Calculated properties

Task: estimate the PBEsol+DMFT result for the (10-11) surface of Pd2AuSn4 (space group R-3m, rhombohedral) (thickness t = 11.2 Å).
Answer: maximum long-time d-shell magnetic moment in the paramagnetic phase 0.004 Bohr magnetons, largest unscreened (instantaneous) d-shell local moment 0.712 Bohr magnetons and quasiparticle mass renormalization 1.004

Q: What does PBEsol+DMFT give for a neutral iron vacancy (Vac_Fe) (site 3 of 3) in V2Fe3Pt3 (space group Pmmm, orthorhombic) (32 atoms/cell)?
A: The maximum long-time d-shell magnetic moment in the paramagnetic phase is 1.713 Bohr magnetons and the largest unscreened (instantaneous) d-shell local moment is 2.363 Bohr magnetons.

Task: estimate the PBEsol+DMFT result for chlorine on the oxygen site (Cl_O) in MnRhAsO (space group P4/nmm, tetragonal) (sublattice concentration 1/8).
Answer: maximum long-time d-shell magnetic moment in the paramagnetic phase 4.700 Bohr magnetons and largest unscreened (instantaneous) d-shell local moment 4.730 Bohr magnetons

Task: estimate the PBEsol+DMFT result for the (110) surface of Zr2VN2 (space group C2/m, monoclinic) (thickness t = 4.1 Å).
Answer: maximum long-time d-shell magnetic moment in the paramagnetic phase 0.204 Bohr magnetons, largest unscreened (instantaneous) d-shell local moment 1.745 Bohr magnetons and quasiparticle mass renormalization 1.093

Q: What does PBEsol+DMFT give for nickel on the iron site (Ni_Fe) in CuAl2-type FeGe2 (sublattice concentration 1/8)?
A: The maximum long-time d-shell magnetic moment in the paramagnetic phase is 1.191 Bohr magnetons and the largest unscreened (instantaneous) d-shell local moment is 1.982 Bohr magnetons.

Q: What does PBEsol+DMFT give for Y2CuCo3Ge4 (space group P-4m2, tetragonal)?
A: The maximum long-time d-shell magnetic moment in the paramagnetic phase is 0.526 Bohr magnetons and the largest unscreened (instantaneous) d-shell local moment is 1.483 Bohr magnetons.

Q: What does PBEsol+DMFT give for the (010) surface of ZrMnGe (space group Pnma, orthorhombic) (thickness t = 5.6 Å)?
A: The maximum long-time d-shell magnetic moment in the paramagnetic phase is 3.333 Bohr magnetons and the largest unscreened (instantaneous) d-shell local moment is 3.520 Bohr magnetons.

Q: What does PBEsol+DMFT give for the (010) surface of TiW3 (space group Immm, orthorhombic) (thickness t = 6.6 Å)?
A: The maximum long-time d-shell magnetic moment in the paramagnetic phase is 0.244 Bohr magnetons, the largest unscreened (instantaneous) d-shell local moment is 1.616 Bohr magnetons and the quasiparticle mass renormalization is 1.074.

Q: What does PBEsol+DMFT give for Ta2CrB6 (space group P6/mmm)?
A: The maximum long-time d-shell magnetic moment in the paramagnetic phase is 1.569 Bohr magnetons and the largest unscreened (instantaneous) d-shell local moment is 2.405 Bohr magnetons.

Task: estimate the PBEsol+DMFT result for Tb3Y2Ru2O12 (space group C2/m).
Answer: maximum long-time d-shell magnetic moment in the paramagnetic phase 0.917 Bohr magnetons, largest unscreened (instantaneous) d-shell local moment 1.792 Bohr magnetons and quasiparticle mass renormalization 2.292

Q: What does PBEsol+DMFT give for CsCuF3 (space group P4/mbm)?
A: The maximum long-time d-shell magnetic moment in the paramagnetic phase is 0.963 Bohr magnetons and the largest unscreened (instantaneous) d-shell local moment is 0.985 Bohr magnetons.

Task: estimate the PBEsol+DMFT result for CoPt3Cu3Ni (space group C2, monoclinic).
Answer: maximum long-time d-shell magnetic moment in the paramagnetic phase 1.658 Bohr magnetons and largest unscreened (instantaneous) d-shell local moment 1.892 Bohr magnetons

Task: estimate the PBEsol+DMFT result for NbCoAl (space group I4mm, tetragonal).
Answer: maximum long-time d-shell magnetic moment in the paramagnetic phase 0.336 Bohr magnetons and largest unscreened (instantaneous) d-shell local moment 1.744 Bohr magnetons

Q: What does PBEsol+DMFT give for the (110) surface of RhCoZnSn (space group F-43m, cubic) (thickness t = 8.6 Å)?
A: The maximum long-time d-shell magnetic moment in the paramagnetic phase is 0.785 Bohr magnetons, the largest unscreened (instantaneous) d-shell local moment is 1.489 Bohr magnetons and the quasiparticle mass renormalization is 2.024.

Task: estimate the PBEsol+DMFT result for Y2VIrRh2 (space group C2/m).
Answer: maximum long-time d-shell magnetic moment in the paramagnetic phase 0.321 Bohr magnetons, largest unscreened (instantaneous) d-shell local moment 1.901 Bohr magnetons and quasiparticle mass renormalization 1.202

Task: estimate the PBEsol+DMFT result for a neutral boron-on-nitrogen antisite defect (B_N) in Y2CoNiB2N2 (space group P-4m2, tetragonal) (32 atoms/cell).
Answer: maximum long-time d-shell magnetic moment in the paramagnetic phase 0.102 Bohr magnetons and largest unscreened (instantaneous) d-shell local moment 1.420 Bohr magnetons

Q: What does PBEsol+DMFT give for the (001) surface of WV2O6 (space group P4_2/mnm, tetragonal) (thickness t = 4.3 Å)?
A: The maximum long-time d-shell magnetic moment in the paramagnetic phase is 1.873 Bohr magnetons and the largest unscreened (instantaneous) d-shell local moment is 2.142 Bohr magnetons.

Task: estimate the PBEsol+DMFT result for a neutral cobalt-on-iridium antisite defect (Co_Ir) in TaIrCoAl (space group R3m, rhombohedral) (32 atoms/cell).
Answer: maximum long-time d-shell magnetic moment in the paramagnetic phase 1.577 Bohr magnetons and largest unscreened (instantaneous) d-shell local moment 1.880 Bohr magnetons

Q: What does PBEsol+DMFT give for Fe2PtPdSi2 (space group P4mm, tetragonal)?
A: The maximum long-time d-shell magnetic moment in the paramagnetic phase is 1.481 Bohr magnetons and the largest unscreened (instantaneous) d-shell local moment is 2.128 Bohr magnetons.

Q: What does PBEsol+DMFT give for the (111) surface of fcc Co (thickness t = 10.0 Å)?
A: The maximum long-time d-shell magnetic moment in the paramagnetic phase is 0.927 Bohr magnetons, the largest unscreened (instantaneous) d-shell local moment is 1.669 Bohr magnetons and the quasiparticle mass renormalization is 2.338.

Task: estimate the PBEsol+DMFT result for Sr3Mn2FeO9 (space group P3m1).
Answer: maximum long-time d-shell magnetic moment in the paramagnetic phase 3.535 Bohr magnetons and largest unscreened (instantaneous) d-shell local moment 3.717 Bohr magnetons

Task: estimate the PBEsol+DMFT result for TiNi6Ge (space group P4/mmm, tetragonal).
Answer: maximum long-time d-shell magnetic moment in the paramagnetic phase 0.056 Bohr magnetons and largest unscreened (instantaneous) d-shell local moment 1.600 Bohr magnetons

Q: What does PBEsol+DMFT give for TiMn2Ga3 (space group Cmmm, orthorhombic)?
A: The maximum long-time d-shell magnetic moment in the paramagnetic phase is 2.615 Bohr magnetons and the largest unscreened (instantaneous) d-shell local moment is 3.027 Bohr magnetons.

Q: What does PBEsol+DMFT give for the (110) surface of FeCo5Al4 (space group P4/mmm, tetragonal) (thickness t = 4.0 Å)?
A: The maximum long-time d-shell magnetic moment in the paramagnetic phase is 2.423 Bohr magnetons and the largest unscreened (instantaneous) d-shell local moment is 2.684 Bohr magnetons.